{"compound": "ScBO3", "space_group": "#167", "system": "temperature: 300", "method": "Boltzmann equation in PET-MAD, on a structure that the potential relaxed and DFT didn't", "average lattice thermal conductivity at 300 K from the Boltzmann transport equation with a machine-learned potential [W m⁻¹ K⁻¹]": 16.41, "lattice contribution to the thermal conductivity at 300 K, maximum over all directions (Boltzmann transport, machine-learnt potential) [W m⁻¹ K⁻¹]": 17.08, "κL along the lowest-κ direction at 300 K (MLIP, BTE) [W m⁻¹ K⁻¹]": 16.08, "max/min LTC anisotropy at 300 K (MLIP-BTE)": 1.06, "average lattice thermal conductivity without isotope scattering at 300 K from the Boltzmann transport equation with a machine-learned interatomic potential [W m⁻¹ K⁻¹]": 16.57, "MLIP-BTE average phonon linewidth normalized by frequency at 300 K [%]": 1.20}